DFT results

Formula	Symmetry	System	Theory	Remark	Share of antisites at 1000 K by a learned potential's cluster expansion, scaled to DFT [%]	Ordering energy by a learned potential's cluster expansion, scaled to DFT [meV per atom]
SbTeSe4	P2/m, monoclinic	pair: Sb Te	PET-MAD, in a cluster expansion on structures that the potential relaxed and DFT didn't	not scaled to DFT	50	-1